tetragonal Fr2AsCl5 [I4mm], biaxial ε_∥ = +0.75%, (001) plane; r2SCAN+SOC; energy relative to the unstrained cell: 0.173 meV/atom; mean in-plane stress, positive in tension: 0.100 GPa
hexagonal RbScTe2 [P63/mmc], biaxial ε_∥ = +1.6%, (0001) plane; PET-OMAD-S (machine-learned potential); energy relative to the unstrained cell: 2.954 meV/atom; mean in-plane stress, positive in tension: 0.884 GPa
scheelite LuNbO4 [I41/a], -0.5% biaxial strain in the (001) plane; r2SCAN; energy relative to the unstrained cell: 0.702 meV/atom; mean in-plane stress, positive in tension: -1.915 GPa
trigonal BaLuO6I [P312], (0001) biaxial strain, ε_∥ = +3%, ε_⊥ = 0; MACE-MPA-0 (machine-learned potential); energy relative to the unstrained cell: 20.41 meV/atom; mean in-plane stress, positive in tension: 6.012 GPa
rhombohedral Ga3BP4 [R3m], uniaxial strain ε = +2% along [0001]; BEEF-vdW; energy relative to the unstrained cell: 4.388 meV/atom; uniaxial stress, positive in tension: 3.720 GPa
trigonal ordered Sn0.25Si0.75 [P3m1], biaxial ε_∥ = -0.75%, (0001) plane; r2SCAN; energy relative to the unstrained cell: 1.532 meV/atom; mean in-plane stress, positive in tension: -1.423 GPa
monoclinic HfSn2PtS8 [C2/m], biaxial ε_∥ = +1.5%, (100) plane; r2SCAN; energy relative to the unstrained cell: 2.247 meV/atom; mean in-plane stress, positive in tension: 1.019 GPa
Zn6S3Se2Te [P3m1], +0.75% biaxial strain in the (0001) plane; PBEsol; energy relative to the unstrained cell: 0.995 meV/atom; mean in-plane stress, positive in tension: 0.974 GPa
monoclinic BeCdSe2 [Cm], biaxial ε_∥ = -1.5%, (010) plane; PBEsol; energy relative to the unstrained cell: 3.791 meV/atom; mean in-plane stress, positive in tension: -1.861 GPa
hexagonal Zn4InGaO7 [P63/mmc], biaxial ε_∥ = +1.2%, (0001) plane; r2SCAN; energy relative to the unstrained cell: 2.841 meV/atom; mean in-plane stress, positive in tension: 3.163 GPa
Cd2MgHg2ZnS6 [Cm], -2% biaxial strain in the (001) plane; PET-OMAD-S (machine-learned potential); energy relative to the unstrained cell: 4.453 meV/atom; mean in-plane stress, positive in tension: -1.525 GPa
KNa2Au3SbP [R3m], +0.8% biaxial strain in the (0001) plane; r2SCAN+rVV10; energy relative to the unstrained cell: 0.581 meV/atom; mean in-plane stress, positive in tension: 0.469 GPa
rhombohedral ordered HgS0.2Se0.2Te0.6 [R3m], +2% axial strain along [0001] at fixed cross-section; PBEsol; energy relative to the unstrained cell: 2.942 meV/atom; uniaxial stress, positive in tension: 1.484 GPa
monoclinic ordered Zn0.5Cd0.5Ga2O4 [C2/m], sheared by +2.4% between the [001] and [010] axes; r2SCAN+D3(BJ)-ATM; energy relative to the unstrained cell: 1.061 meV/atom; shear stress: 1.317 GPa
orthorhombic niobium [Fddd], biaxial ε_∥ = -0.75%, (010) plane; EAM (force field); energy relative to the unstrained cell: 1.204 meV/atom; mean in-plane stress, positive in tension: -1.432 GPa
rhombohedral CaSc2ZrO6 [R3], sheared by +3.6% between the [11-20] and [0001] axes; rigid-ion Morse (force field); energy relative to the unstrained cell: 4.557 meV/atom; shear stress: 3.214 GPa